Simulation summary

crystal & system & theory & remark & result \\
\hline
a-SiO$_2$ with CH$_3$ bonded to surface Si at 4.1 groups/nm² & Cl atom (in Cl3Zr; bonded to Zr; one of 3 alike) of reacted ZrCl4 (split into Cl3Zr (on O) and Cl (on Si)), coverage = 0.69/nm2 & r²SCAN ΔSCF on r²SCAN+rVV10 geometries & not checked against measurements; one small patch, and a learned potential made the glass; other products may be lower & core-level Cl 2p3/2 binding-energy shift (relative to Cl bonded to Zr in gaseous ZrCl4) -1.47 eV; initial-state part of the Cl 2p3/2 shift (relative to Cl bonded to Zr in gaseous ZrCl4) -0.83 eV; final-state (screening) part of the Cl 2p3/2 shift (relative to Cl bonded to Zr in gaseous ZrCl4) -0.64 eV \\
adsorbate-free Ru(0001) & Cl atom (bonded to Si, and to Ru of the surface; one of 2 alike) of intact adsorbed Si(nPr)Cl3, coverage = 0.99/nm2 & r²SCAN ΔSCF on r²SCAN+rVV10 geometries & not checked against measurements; at best metastable, as a reacted form is lower & core-level Cl 2p3/2 binding-energy shift (relative to Cl bonded to Si in gaseous Si(nPr)Cl3, after adding the adsorbate-free surface's work function) -0.69 eV; initial-state part of the Cl 2p3/2 shift (relative to Cl bonded to Si in gaseous Si(nPr)Cl3, after adding the adsorbate-free surface's work function) 1.83 eV; final-state (screening) part of the Cl 2p3/2 shift (relative to Cl bonded to Si in gaseous Si(nPr)Cl3, after adding the adsorbate-free surface's work function) -2.52 eV \\
bare W(110) & Cl atom (bonded to 3 W of the surface) of the adsorbed product of the step MoOCl4 → MoOCl3* + Cl*, coverage 0.88 per nm² & RPBE ΔSCF on r²SCAN+rVV10 geometries & not checked against measurements; not fully relaxed in its magnetic state; the product may have lower forms & core-level Cl 2p3/2 binding-energy shift (relative to Cl bonded to Mo in gaseous MoOCl4, after adding the adsorbate-free surface's work function) -1.40 eV \\
clean monoclinic HfO$_2$(-111) surface & Cl atom (bonded to Zr, and to 2 Hf of the surface) of intact adsorbed ZrCl4, coverage = 0.76/nm2 & r²SCAN ΔSCF on r²SCAN+rVV10 geometries & not checked against measurements; partly dissociated, with a bond stretched by over 18% & core-level Cl 2p3/2 binding-energy shift (relative to Cl bonded to Zr in gaseous ZrCl4) -2.24 eV; initial-state part of the Cl 2p3/2 shift (relative to Cl bonded to Zr in gaseous ZrCl4) -0.90 eV; final-state (screening) part of the Cl 2p3/2 shift (relative to Cl bonded to Zr in gaseous ZrCl4) -1.34 eV \\
adsorbate-free Co(0001) & Cl atom (in Cl2MoO; bonded to Mo, and to Co of the surface) of reacted MoOCl4 (split into Cl2MoO (on Co) and 2 × Cl (on Co)), coverage = 1.19/nm2 & RPBE ΔSCF on r²SCAN+rVV10 geometries & not checked against measurements; other products may be lower & core-level Cl 2p3/2 binding-energy shift (relative to Cl bonded to Mo in gaseous MoOCl4, after adding the adsorbate-free surface's work function) -2.18 eV \\
Al$_2$O$_3$(0001) (α phase, clean surface) & Cl atom (bonded to Ta; Cl-Ta 2.44 Å) of intact adsorbed TaCl5, coverage = 0.73/nm2 & r²SCAN ΔSCF on r²SCAN+rVV10 geometries & not checked against measurements & core-level Cl 2p3/2 binding-energy shift (relative to Cl bonded to Ta in gaseous TaCl5, 2.27 Å from its heavy neighbour) -3.43 eV; initial-state part of the Cl 2p3/2 shift (relative to Cl bonded to Ta in gaseous TaCl5, 2.27 Å from its heavy neighbour) -2.42 eV; final-state (screening) part of the Cl 2p3/2 shift (relative to Cl bonded to Ta in gaseous TaCl5, 2.27 Å from its heavy neighbour) -1.01 eV \\
Ir(111) slab with a p(2×2) array of O adatoms in threefold fcc positions (¼ monolayer) & Cl atom (bonded to Zr, and to Ir of the surface; one of 2 alike) of intact adsorbed ZrCl4, coverage = 0.98/nm2 & PBEsol ΔSCF on r²SCAN+rVV10 geometries & not checked against measurements & core-level Cl 2p3/2 binding-energy shift (relative to Cl bonded to Zr in gaseous ZrCl4, after adding the adsorbate-free surface's work function) -1.95 eV \\
AlN (10-10) face with all top aluminum sites singly occupied by OH and all top nitrogen sites singly occupied by hydrogen & Cl atom (no bond to the surface; accepting an H bond from N, accepting 2 H bonds from O) of reacted HCl (split into Cl (with no bond to the surface) and H (on O)), coverage = 1.08/nm2 & r²SCAN ΔSCF on r²SCAN+rVV10 geometries & not checked against measurements; the surface is metastable, as it has a lower form; other products may be lower & core-level Cl 2p3/2 binding-energy shift (relative to Cl bonded to H in gaseous HCl) -4.78 eV; initial-state part of the Cl 2p3/2 shift (relative to Cl bonded to H in gaseous HCl) -2.39 eV; final-state (screening) part of the Cl 2p3/2 shift (relative to Cl bonded to H in gaseous HCl) -2.39 eV \\
bare non-crystalline InGaZnO$_4$ & Cl atom (bonded to B, and to Zn of the surface) of intact adsorbed BCl3, coverage = 0.86/nm2 & HSE06 ΔSCF on r²SCAN+rVV10 geometries & not checked against measurements; one small patch, and a learned potential made the glass; partly dissociated, with a bond stretched by over 18%; at best metastable, as a reacted form is lower & core-level Cl 2p3/2 binding-energy shift (relative to Cl bonded to B in gaseous BCl3) -1.69 eV \\
adsorbate-free Mo(110) & Cl atom (in Cl2Mo; bonded to Mo, and to 2 Mo of the surface) of the adsorbed product of the step MoCl3* → MoCl2* + Cl* (earlier: MoCl5 dissociates at its bond to Cl, then the fragment gives Cl to the face), coverage = 0.89/nm2 & PBEsol ΔSCF on r²SCAN+rVV10 geometries & not checked against measurements; the product may have lower forms & core-level Cl 2p3/2 binding-energy shift (relative to Cl bonded to H in gaseous HCl, after adding the adsorbate-free surface's work function) -3.08 eV \\
(2×1)-reconstructed Si(100) surface with each dimer atom capped by one H & Cl atom (bonded to Hf; one of 4 alike) of intact adsorbed HfCl4, coverage = 0.85/nm2 & PBEsol ΔSCF on r²SCAN+rVV10 geometries & not checked against measurements & core-level Cl 2p3/2 binding-energy shift (relative to Cl bonded to Hf in gaseous HfCl4) -1.79 eV \\
amorphous Si$_3$N$_4$ (NH$_2$: 4.3 nm⁻², NH: 4.3 nm⁻²) & Cl atom (bonded to Al; accepting 2 H bonds from N) of intact adsorbed AlMe2Cl, coverage = 0.86/nm2 & PBEsol ΔSCF on r²SCAN+rVV10 geometries & not checked against measurements; one small patch, and a learned potential made the glass; the surface is metastable, as it has a lower form & core-level Cl 2p3/2 binding-energy shift (relative to Cl bonded to Al in gaseous AlMe2Cl) -2.60 eV \\